Simulation summary

Within phonons at Γ and the response to a field (r²SCAN+rVV10), Sr2CuBi [Fm-3m] (temperature: 300, carriers: electrons, doping: 19) is found to have a total (electronic + ionic) dielectric constant passed to AMSET of 43.5 and an effective POP energy of 15 meV. Ca6Sn2NH [Fm-3m] (temperature: 600, bands: hse06, carriers: holes, doping: 19) was studied in phonons at Γ and the response to a field (r²SCAN), where its total (electronic + ionic) dielectric constant passed to AMSET equals 24.0 and its effective POP energy equals 28 meV.